Simulation summary

Task: estimate the r2SCAN on r2SCAN+rVV10 geometries result for a surface Mo atom (bonded to O and 10 Mo, and to 2 C of the adsorbate; 0.9 Å below the adsorbate-free surface's top heavy atom) beside intact adsorbed CoCp(CO)2 on Mo(110)-(2×1) with 0.5 ML of O in threefold hollow sites (adsorption density 0.89 nm⁻²).
Answer: net Bader charge of the molybdenum atom in the ground state 0.84 e and Bader charge of Mo with the core hole (hole charge included) 0.36 e